DFT results

Si3GeSn2(100) slab (space group I-4m2), 6.2 Å film with H-terminated surfaces by PW91 -> ionization potential 4.61 eV
SiAl2 (space group P-3m1) by PBE -> unit-cell edge length a 2.842 Å, lattice constant c 6.732 Å, density ρ 2.893 g/cm³, mean nearest-neighbour distance 2.754 Å, shortest interatomic distance 2.754 Å